DFT results

LaZnHfAs3 in P21/m, neutral La vacancy, 24-atom cell by optB88-vdW -> electronic density of states near the Fermi level (within about 0.4 eV) 0.326 states/eV per atom